First-principles data

compound	space group	system	functional	remark	A<sub>iso</sub>(⁶⁹Ga) [MHz]	axial hyperfine coupling constant b of ⁶⁹Ga (with A∥ = a + 2b) [MHz]
wurtzite GaN	P63mc	Fe on Ga's site next to interstitial H, charge 0, spin 2, about Cs symmetry, nucleus: Ga with 4 N at 1.92 to 1.96 Å, 3.4 Å from the atom with the most spin	r2SCAN on HSE06 geometries	the isotropic part lacks core polarization; in a test radical the isotropic part was over 25% off the all-electron value	13.4	1.26